First-principles data

Within HSE06+D3(BJ), Si3As4 (P-43m) is found to have a computed bandgap of 0.95 eV.
NiPd4Se (C2/m, No. 12) (at the lattice parameters of Pd4PtSe) was studied in WC, where its average DOS within approximately ±0.2 eV of the Fermi level equals 1.024 states/eV per atom.